DFT results

Calculations on $\mathrm{Si_{N}}$ (next to 1 B) in Ca$_3$BN$_3$ (P4/mmm, #123) (site fraction 1/12) with PBE+D3(BJ) (remark: doubtful) yield a total spin moment m$_s$ of the cell of 0.238 μ_B and a maximum atom-resolved spin moment of 0.039 μ_B. Calculations on $\mathrm{N_{O}}$ (site 1 of 2) in ordered In$_{0.5}$Ga$_{0.5}$AlO$_3$ (R3, #146) (with 8.33% nitrogen) with DFT (PBEsol) yield a total spin moment m$_s$ of the cell of 1 μ_B and a maximum atom-resolved spin moment of 0.484 μ_B. Calculations on Sb substituting for Si (site 2 of 2) in GeSi5N8 (I-4) (1 in 10) with DFT-LDA (remark: doubtful) yield a total spin moment m$_s$ of the cell of 0.407 μ_B and a maximum atom-resolved spin moment of 0.086 μ_B. Calculations on $\mathrm{V_{Sn}}^{0}$ in vacancy-ordered double perovskite rubidium hexachlorostannate (Fm-3m, #225) (simulation box of 36 atoms) with DFT (PBEsol) (remark: doubtful: the run may have ended in a false, metastable or unconverged electronic or spin state) yield a total spin moment m$_s$ of the cell of 4.002 μ_B and a maximum atom-resolved spin moment of 0.631 μ_B. With DFT (PBEsol), we obtain for $\mathrm{V_{Zn}}^{0}$ (site 3 of 4) in 8H-zinc sulfide (simulation box of 48 atoms) (remark: doubtful: the moment doesn't fit the electron count, so bands are partly filled on this k-mesh) a total spin moment m$_s$ of the cell of 0.851 μ_B and a maximum atom-resolved spin moment of 0.090 μ_B. With DFT-LDA, we obtain for $\mathrm{Cu_{Mg}}$ (site 2 of 3) in Mg$_5$ZnO$_6$ (C2/m, #12) (with 10% copper) a total spin moment m$_s$ of the cell of 1 μ_B and a maximum atom-resolved spin moment of 0.562 μ_B. With DFT (PBE), we obtain for $\mathrm{V_{Cl}}^{0}$ in cesium tetrachloropalladate(II) (Cs$_2$PdCl$_4$) (P4/mmm, #123) (simulation box of 28 atoms) a total spin moment m$_s$ of the cell of 1 μ_B and a maximum atom-resolved spin moment of 0.611 μ_B. Calculations on $\mathrm{Cr_{W}}$ in ordered W$_{0.5}$Mo$_{0.5}$Te$_2$ (Cm, #8) (site fraction 1/6) with r2SCAN+rVV10 yield a total spin moment m$_s$ of the cell of 0.000 μ_B and a maximum atom-resolved spin moment of 2.406 μ_B. With r2SCAN meta-GGA, we obtain for $\mathrm{P_{Se}}$ in ordered Mg$_{0.5}$Cd$_{0.5}$S$_{0.5}$Se$_{0.5}$ (Pmm2, #25) (site fraction 1/8) a total spin moment m$_s$ of the cell of 1 μ_B and a maximum atom-resolved spin moment of 0.332 μ_B. Calculations on $\mathrm{Pb_{Ga}}$ in GaAlO$_3$ (R-3, #148) (site fraction 1/8) with AM05 yield a total spin moment m$_s$ of the cell of 0.926 μ_B and a maximum atom-resolved spin moment of 0.239 μ_B. Calculations on $\mathrm{C_{N}}$ (site 1 of 5) in GaB$_4$N$_5$ (R3m, #160) (with 6.67% carbon) with DFT (PBEsol) (remark: doubtful) yield a total spin moment m$_s$ of the cell of 0.120 μ_B and a maximum atom-resolved spin moment of 0.029 μ_B. Calculations on $\mathrm{Mo_{Nb}}$ in Li$_2$NbBiO$_6$ (R3, #146) (site fraction 1/4) with LDA+U (remark: doubtful) yield a total spin moment m$_s$ of the cell of 0.361 μ_B and a maximum atom-resolved spin moment of 0.033 μ_B.